Simulation summary

At the HSE level, Ba2SrFe2O6 (space group I4/mmm) shows a largest sphere-integrated Fe moment magnitude of 3.80 Bohr magnetons and a largest sphere-integrated O moment magnitude of 0.20 Bohr magnetons.
At the r2SCAN shifted to the HSE06 gap level, tondiite Cu3Mg(OH)6Cl2 shows a photon energy at which the direct absorption coefficient reaches 1 μm⁻¹ of 3.96 eV, a calculated absorption onset energy minus bandgap of 0.00 eV, a photon energy at which the direct absorption coefficient reaches 10 μm⁻¹ of 4.01 eV, a direct-transition absorption coefficient α(589 nm) of 0.00 per μm and a photovoltaic efficiency limit of a 0.5 μm film from direct optical transitions of 0.0 %.
At the r²SCAN level, Y6AlS5 (space group C2/m) shows a (ρλ)_max (worst transport axis) of 21.1 ×10⁻¹⁶ Ω m².
At the r2SCAN+rVV10 level, Ga(NH3)2Cl3 (space group C2/m) shows a CB effective mass me* at 7° from the a* direction of 0.41 m_0, an electron effective mass along [010] of 0.46 m_0 and an electron effective mass at 7° from the c axis of 0.55 m_0.
At the r²SCAN level, Ti3Pd2Al3 (space group Pmmm) shows a (ρλ)_max (worst transport axis) of 29.0 ×10⁻¹⁶ Ω m².
According to r2SCAN+rVV10, Ba6Pt2P (space group C2/m) has a number of 5p electrons per barium atom in filled states of 6.0, a barycentre of the filled part of the Ba 5p band referenced to the Fermi energy of -14.19 eV, a number of 5d electrons per platinum atom in filled states of 9.5, a barycentre of the filled part of the Pt 5d band referenced to the Fermi energy of -3.04 eV, a number of 3p electrons per phosphorus atom in filled states of 5.0 and a barycentre of the filled part of the P 3p band referenced to the Fermi energy of -1.94 eV.
At the r2SCAN+U level, LiRaVF6 (space group C2) shows a magnitude of ms(V) with SOC of 1.53 Bohr magnetons and a total spin magnetic moment with spin-orbit coupling of 2.00 μB per formula unit.
At the r²SCAN level, SrZnSn2 (space group P21/m) shows a calculated Eg of 0.0 eV.
According to r²SCAN, MgPt9Sn2 (space group P4/mmm) has an optical reflectivity R at 450 nm of 62 %, an optical reflectivity R at 550 nm of 65 %, an optical reflectivity R at 633 nm of 62 % and an optical reflectivity R at 650 nm of 62 %.
According to HSE, hedenbergite (CaFeSi2O6) has a calculated smallest direct band-gap energy Eg,dir of 3.63 eV.
At the r²SCAN level, Sc2Mn3Si (space group C2) shows a magnetic moment per atom of 0.0 Bohr magnetons per atom.
At the r2SCAN+rVV10 level, Fr2InGaCl6 (space group Fm-3m) shows a max. NQR freq. (Cl) of 12.6 MHz.